* HgBeSe2 [I-42d], Li atom occupying a Be lattice site: r²SCAN, against HSE06's band edges donor level below the CBM 1.77 eV, depth of the deepest CTL from the closest band edge 0.09 eV, acceptor CTL w.r.t. VBM 0.09 eV
* HgZn2Te3 [Cc], interstitial H: r²SCAN+rVV10, against HSE06's band edges donor level below the CBM 0.48 eV, acceptor CTL w.r.t. VBM 0.96 eV, depth of the deepest CTL from the closest band edge 0.48 eV, formation energy of interstitial H⁺ with the Fermi level at the valence band maximum 1.13 eV
* BaDyCuSe3 [Cmcm], interstitial H: r²SCAN+rVV10, against HSE06's band edges (remark: 4f levels left out) donor level below the CBM 0.55 eV, acceptor CTL w.r.t. VBM 1.18 eV, depth of the deepest CTL from the closest band edge 0.55 eV
* Ag3TaTe4 [P-43m], interstitial H: r²SCAN, against HSE06's band edges donor level below the CBM 1.38 eV, acceptor CTL w.r.t. VBM 0.77 eV, depth of the deepest CTL from the closest band edge 0.77 eV, defect formation energy of the +1 hydrogen interstitial at the valence band edge with respect to gaseous H2 1.46 eV